DFT results

GGA-PBEsol run on F on N's site in a stack of amorphous HfO2 between TiN(001) electrodes with 5.2 more O per nm², in the electrode's outer plane at interface 1, at a site bonded to 1 Hf + 5 Ti, 8.6×10¹³ per cm² (remark: one site in one model; includes another atom's leaving its site; includes a wider rearrangement of the stack; not checked against measurements) finished: E_f at the electrode's EF (F2 and N2 molecule references) = -2.85 eV
LAK run on an O vacancy in a stack of amorphous ZrO2 between TiN(001) electrodes with 5.2 more O per nm², 2.0 Å from the electrode's outer plane at interface 2, at a site bonded to 1 Ti + 2 Zr, 8.6×10¹³ per cm² (remark: one site in one model; the defect moves or rebonds away from this site; includes another atom's leaving its site; includes a wider rearrangement of the stack; not checked against measurements) finished: formation energy with EF at the electrode Fermi level, relative to O2 molecules = 1.75 eV, energy of O uptake by the electrode from this site onto an interior N site, the N relocating towards or into the interface (negative when downhill) = 1.79 eV, energy cost of moving oxygen from this site into an existing nitrogen vacancy in the electrode (negative when favourable) = -2.86 eV, energy cost of taking O from this site to the nearer interface (negative = energy gain) = 0.01 eV
LAK run on interstitial O in a stack of monoclinic HfO2(010) between Mo(110) electrodes with 5.6 more O per nm², 1.5 Å from the electrode's outer plane at interface 2, 9.4×10¹³ per cm² (remark: one site in one model; not checked against measurements) finished: formation energy with EF at the electrode Fermi level, relative to O2 molecules = -3.80 eV
r²SCAN run on F replacing O in the Ru(0001) / a-SiO2 / Ru(0001) stack with 1.1 O atoms per nm² in excess, 10.4 Å from the electrode's outer plane at interface 1, in the amorphous SiO2, at a site bonded to 2 Si, 10.5×10¹³ per cm² (remark: one site in one model; the defect moves or rebonds away from this site; a lone defect's would differ; not checked against measurements) finished: E_f at the electrode's EF (F2 and O2 molecule references) = 2.22 eV
HSE06 run on Al on Si's site in a stack of amorphous SiO2 between TiN(001) electrodes with 1.7 more O per nm², 2.1 Å from the electrode's outer plane at interface 1, at a site bonded to 1 N + 3 O, 8.6×10¹³ per cm² (remark: one site in one model; a hybrid's energy for a metal is a doubtful reference; not checked against measurements) finished: formation energy at the electrode's Fermi level (against fcc Al and Si) = -1.43 eV
r²SCAN run on interstitial O in a stack of orthorhombic Hf0.5Zr0.5O2 between W(001) electrodes with 6.0 more O per nm², 7.1 Å from the electrode's outer plane at interface 1, in the orthorhombic Hf0.5Zr0.5O2, 7.5×10¹³ per cm² (remark: one site in one model; the defect moves or rebonds away from this site; includes a wider rearrangement of the stack; a lone defect's would differ; only one void was searched; not checked against measurements) finished: formation energy with EF at the electrode Fermi level, relative to O2 molecules = -4.18 eV
r²SCAN run on Si-for-Al substitution in the amorphous Al2O3 layer of an Mo(110)-electrode stack, 3.1 Å from the electrode's outer plane at interface 1, in the amorphous Al2O3, at a site bonded to 4 O, 8.9×10¹³ per cm² (remark: one site in one model; not checked against measurements) finished: formation energy at the electrode's Fermi level (against Si and fcc Al) = 1.54 eV
HSE06 run on Al_Hf defect in a TiN(111)/orthorhombic Hf0.5Zr0.5O2/TiN(111) capacitor, 7.7 Å from the electrode's outer plane at interface 2, in the orthorhombic Hf0.5Zr0.5O2, at a site bonded to 7 O, 6.3×10¹³ per cm² (remark: one site in one model; run without spin; a hybrid's energy for a metal is a doubtful reference; not checked against measurements) finished: defect formation energy, Fermi level at that of the electrode, fcc Al and hcp Hf references = 1.63 eV